Simulation summary

V3W(PO4)6 (P1) / r2SCAN+U / mean electron mass 24.00 m_e